ordered Sn0.25Si0.75O2 (P3, #143) / SevenNet-0 (machine-learned potential) / V/N: 18.0 Å³ per atom